[r²SCAN] amorphous Ga-Zn oxide (Ga:Zn = 1:5), Zn atom (bonded to 3 O; to 4 O without the defect; 1.86 Å from the defect) at an O vacancy (charge +2; the missing O was bonded to 4 Zn; nearest metals Zn at 1.6 Å, Zn at 1.9 Å, Zn at 2.2 Å, Zn at 2.5 Å and Zn at 3.1 Å) (remark: such values missed their lab check; a learned potential made the glass; includes a lasting rearrangement of the glass): C_Q (e²qQ/h) of ⁶⁷Zn = 44.8 MHz, electric field gradient asymmetry parameter = 0.11